Computed values

r²SCAN+rVV10 predicts that terbium-doped Hf₀.₅Zr₀.₅O₂ in the polar Pca2_1 phase, Tb on 6.25% of cation sites with compensating V_O on 1.56% of O sites (zero stress, one Hf₁₅Zr₁₅Tb₂O₆₃ special quasirandom structure (SQS)) has a mean Tb charge state from Bader partitioning, positive for electron loss of 2.19 e, a mean Hf charge state from Bader partitioning, positive for electron loss of 2.73 e, a mean Zr charge state from Bader partitioning, positive for electron loss of 2.69 e and a mean O charge state from Bader partitioning, positive for electron loss of -1.36 e.